Simulation summary

crystal; method; result
Fm-3m LaMg3(100) on P4/mmm TiAl(001); r2SCAN+rVV10; "interface separation energy 2.30 J m-2; minimum atom–atom distance between film and substrate 2.83 Å; contact potential difference Φ(LaMg3) − Φ(TiAl) -1.29 eV"
CdSb-type ZnAs(010) on monoclinic Cu2GeSe3(010); r2SCAN+rVV10; "interface separation energy 0.72 J m-2; minimum atom–atom distance between film and substrate 2.34 Å; interface dipole potential step ΔV -0.45 eV"